First-principles data

| Compound | System | Method | Remark | Energy of the conduction-band valley at fractional position 0.33 along the Γ→Z line relative to the conduction-band minimum, undoped host [eV] | Change on doping in the energy of the conduction valley at 0.33 of the way from Γ to Z relative to the band edge [eV] |
|---|---|---|---|---|---|
| Si<sub>3</sub>Ge (P-4m2) doped with 3.8×10²⁰ cm⁻³ phosphorus (1.04% of the Si sites) | ordered alloy, neutral dopants repeated periodically, site with 4 Si neighbors, r2SCAN lattice constants of the undoped host, site symmetry -42m, SOC neglected | HSE06 on r2SCAN geometries | not checked against measurements; another form is close in energy, and other methods may prefer it | 0.180 | -0.021 |